First-principles data

Q: What does r²SCAN+rVV10 give for monoclinic Li3NiCoMnO6 (space group C2) (remark: the highest polar mode's)?
A: The νTO(Γ) is 614 1/cm.

Task: estimate the RPBE result for schafarzikite (FeSb2O4) (remark: the highest polar mode's).
Answer: νTO(Γ) 640 1/cm

Measurements on ZnTe (F-43m) find a zone-centre TO phonon of 178 cm⁻¹ (zincblende).
Task: estimate the BLYP result for sphalerite ZnTe.
Answer: νTO(Γ) 152 1/cm

Q: What does HSEsol give for CdCl2 (space group R-3m) (remark: the highest polar mode's)?
A: The νTO(Γ) is 213 1/cm.

Q: What does RPBE give for delafossite CuFeO2 (remark: the highest polar mode's)?
A: The νTO(Γ) is 553 1/cm.

Task: estimate the PBE+D3 result for perovskite RbCoF3 (remark: the highest polar mode's).
Answer: νTO(Γ) 350 1/cm

Experimentally, CdTe (F-43m) has a zone-centre TO phonon of 140 cm⁻¹ (single crystal, 293 K, polished on pitch, infrared reflectivity).
Task: estimate the vdW-DF2 result for zinc-blende CdTe (space group F-43m).
Answer: νTO(Γ) 119 1/cm

In the lab, HgSe (F-43m) shows a zone-centre TO phonon of 130 cm⁻¹ (zinc blende, 298 K, resonance Raman scattering).
Task: estimate the OFR2 result for zinc-blende HgSe (space group F-43m).
Answer: νTO(Γ) 121 1/cm

Measurements on BaO (Fm-3m) find a zone-centre TO phonon of 132 cm⁻¹ (cubic).
Q: What does r²SCAN+D4 give for rock-salt BaO?
A: The νTO(Γ) is 106 1/cm.

In the lab, MnO (Fm-3m) shows a zone-centre TO phonon of 268 cm⁻¹ (298 K, infrared absorption).
Q: What does BLYP give for B1 MnO?
A: The νTO(Γ) is 141 1/cm.

When AlAs (F-43m) is measured, the zone-centre TO phonon is 360 cm⁻¹ (298 K).
Task: estimate the HSEsol result for zinc-blende AlAs (space group F-43m).
Answer: νTO(Γ) 365 1/cm

When InP (F-43m) is measured, the zone-centre TO phonon is 9.21 THz (298 K, infrared reflection).
Q: What does vdW-DF3-opt2 give for ZB InP?
A: The νTO(Γ) is 291 1/cm.

Task: estimate the r2SCAN result for chalcopyrite CuGaS2 (remark: the highest polar mode's).
Answer: νTO(Γ) 362 1/cm

Q: What does revPBE give for kyawthuite (BiSbO4) (space group C2/c) (remark: the highest polar mode's)?
A: The νTO(Γ) is 633 1/cm.

Task: estimate the PBE+U result for tetragonal Mn3O4 (space group I41/amd) (remark: the highest polar mode's).
Answer: νTO(Γ) 571 1/cm

Task: estimate the r²SCAN+U result for orthorhombic YFeO3 (remark: the highest polar mode's).
Answer: νTO(Γ) 553 1/cm

Experiment gives CsCl (Pm-3m) a zone-centre TO phonon of 100 cm⁻¹ (CsCl type, infrared absorption).
Q: What does vdW-DF-cx give for α-CsCl (space group Pm-3m)?
A: The νTO(Γ) is 100 1/cm.

As measured, KI (Fm-3m) has a zone-centre TO phonon of 101 cm⁻¹ (rock-salt, single crystal, from assignment of second-order Raman spectra).
Q: What does PBEsol give for cubic KI (space group Fm-3m)?
A: The νTO(Γ) is 99.1 1/cm.

Task: estimate the B3LYP result for monoclinic NiWO4 (space group P2/c) (remark: the highest polar mode's).
Answer: νTO(Γ) 856 1/cm

Measurements on Ga2S3 (γ, F-43m) find a zone-centre TO phonon of 9.45 THz (298 K, infrared reflectivity).
Task: estimate the r²SCANh result for monoclinic Ga2S3 (space group Cc) (remark: the highest polar mode's).
Answer: νTO(Γ) 413 1/cm

Task: estimate the BLYP result for orthorhombic SbSeI (space group Pnma) (remark: it relaxed far from the starting structure; the highest polar mode's).
Answer: νTO(Γ) 213 1/cm

Q: What does r2SCAN give for pyrochlore La2Hf2O7 (remark: the highest polar mode's)?
A: The νTO(Γ) is 502 1/cm.

When EuS (Fm-3m) is measured, the zone-centre TO phonon is 178 cm⁻¹ (300 K).
Q: What does r²SCAN+rVV10 give for rock-salt EuS?
A: The νTO(Γ) is 206 1/cm.

Experiment gives SrCl2 (Fm-3m) a zone-centre TO phonon of 141 cm⁻¹ (fluorite, single crystal, infrared).
Task: estimate the rVV10 result for cubic SrCl2.
Answer: νTO(Γ) 145 1/cm